Ti2IrPdCu2Ga2 (P-4m2) by DFT (r2SCAN) -> ε_2^inter(0.5 eV) 16, ε_2^inter(0.75 eV) 5.3, ε_2^inter(1 eV) 30, ε_2^inter(1.25 eV) 31, ε_2^inter(1.5 eV) 23, ε_2^inter(2 eV) 23
Al2 Cd1 O6 Si1 (C2/c, #15) by DFT (r2SCAN) -> principal EFG component V_zz at the Si site -2.09 ×10²¹ V/m², EFG asymmetry parameter η at the Si site 0.34
RuAgSn4 (I4/mcm) by DFT (r2SCAN) -> mean Ru Bader volume 18.9 Å3, mean Ag Bader volume 19.3 Å3, mean Sn Bader volume 22.6 Å3
Cs1 F9 Ni2 Ra2 (R3m, #160) by hybrid DFT (HSE06) -> theoretical energy gap 6.37 eV
Pt1 Rh3 Sr2 (R-3m, #166) by DFT (r2SCAN) -> ħω_p 4.42 eV, r.m.s. Fermi speed 4.29 ×10⁵ m/s, ρλ 12.9 ×10⁻¹⁶ Ω m², plasma frequency along the direction where it is lowest 4.32 eV, maximum Drude plasma frequency 4.46 eV, electrical resistivity times electron mean free path (ρ·λ) for transport along the best axis 12.7 ×10⁻¹⁶ Ω m²
B2 Cr2 Mn1 (P4/mbm, #127) by DFT (r2SCAN) -> ħω_p 1.62 eV, r.m.s. Fermi speed 1.81 ×10⁵ m/s, ρλ 37.0 ×10⁻¹⁶ Ω m², plasma frequency along the direction where it is lowest 1.49 eV, maximum Drude plasma frequency 1.85 eV, electrical resistivity times electron mean free path (ρ·λ) for transport along the best axis 30.8 ×10⁻¹⁶ Ω m²
Er1 K2 Sb1 Te4 (P2/m, #10) by hybrid DFT (HSE06) (remark: 4f levels left out) -> theoretical minimum direct energy gap 1.80 eV, theoretical band gap with SOC 1.60 eV, theoretical spin-orbit-corrected direct band-gap energy 1.62 eV
Bi2 Br1 O4 Y1 (P4/mmm, #123) by DFT (r2SCAN) -> second-order elastic constant C11 173 GPa, second-order elastic constant C12 92.0 GPa, second-order elastic constant C13 32.4 GPa, second-order elastic constant C33 83.9 GPa, second-order elastic constant C44 26.7 GPa, second-order elastic constant C66 88.3 GPa
Rb2Si3B2O10 (Fdd2) by DFT (r2SCAN) -> ΔE_f -2.81 eV atom⁻¹
Sr4Y2Fe6O15 (Fmm2) by r2SCAN+U -> energy separation to the next valence band of the same spin 0.54 eV
Nb7 Ta2 Ti3 (Immm, #71) by DFT (r2SCAN) (remark: metallic, and in good metals electrons carry most of the heat) -> Pugh's ratio B/G 4.46, longitudinal wave speed c_L 4.81 km/s, transverse wave speed c_T 2.00 km/s, Debye-averaged speed of sound 2.26 km/s, θ_D 258 K, minimum lattice thermal conductivity κ_min 0.72 W/m·K
Cs3 I9 Sn2 (P-3m1, #164) by r2SCAN+rVV10 -> abs. cross section per particle volume (small sphere in water, 400–700 nm) 3.7 μm²/μm³, abs. cross section per particle volume (small sphere in water, 700–1350 nm) 4.5 μm²/μm³
Ac1 La1 Na2 Te4 (P2/m, #10) by r2SCAN+rVV10 -> m_h* (⊥ bc plane) 0.52 m_e, c-axis hole effective mass 1.9 m_e, m_h* along b 1.9 m_e
In1 P1 Pt5 (P4/mmm, #123) by DFT (r2SCAN) -> bulk modulus B 225 GPa
RbMnTe2 (I-4m2) by hybrid DFT (HSE06) -> theoretical energy gap 0.00 eV
YAgGe2 (P4/mmm) by DFT (r2SCAN) -> ε_2^inter(3 eV) 11, ε_2^inter(5 eV) 6.2